Calculated properties

| crystal | case | method | ΔE_B(Al 2p3/2) relative to the substrate line [eV] |
|---|---|---|---|
| clean α-Al2O3(0001) surface | surface Al atom (bonded to 3 O, and to O of the adsorbate; 0.2 Å above the adsorbate-free surface's top heavy atom) beside intact adsorbed N2O, coverage 0.73 per nm² | HSE06 ΔSCF on r2SCAN+rVV10 geometries | 0.31 |